| Crystal | Symmetry | System | Functional | Cell volume per atom [Å^3/atom] |
|---|---|---|---|---|
| AgCuHgSnTe₄ | I4̄ | - | r²SCAN+rVV10+SOC | 31.4 |
| MgAl | Pmmm | - | DFT-PBEsol | 18.9 |
| Pb₂Sn₂SSe₃ | Pmm2 | - | HISS | 27.8 |
| Zr₂HfNbSe₈ | C2/m | -1% biaxial strain in the (100) plane | r²SCAN+rVV10 | 24.2 |